First-principles data

With vdW-DF-C09, we obtain for orthorhombic V₃Ru₅(100) surface (Pbam, orthorhombic) (7.8 Å slab) an electron work function of 4.04 eV.
With r²SCAN, we obtain for a (110) film of Y3Zn2Ga (about 8 Å thick, with In for the outermost Ga) an electron work function of 3.81 eV.